H2MnSeO5 (space group No. 15) by PBEsol+DMFT (remark: not the ground state) → largest local d moment surviving at long times in the paramagnet 4.847 Bohr magnetons, max. d-shell μ_inst 4.862 Bohr magnetons
AuNiSb (space group No. 216), (110) surface plane, film thickness 8.5 Å by PBEsol+DMFT → largest local d moment surviving at long times in the paramagnet 0.118 Bohr magnetons, max. d-shell μ_inst 0.974 Bohr magnetons, quasiparticle mass enhancement 1.296